Computed values

r2SCAN meta-GGA gives orthorhombic YPd in Pnma an intensity reflection coefficient at 450 nm of 44 %, an intensity reflection coefficient at 550 nm of 49 %, an intensity reflection coefficient at 633 nm of 53 % and an intensity reflection coefficient at 650 nm of 54 %.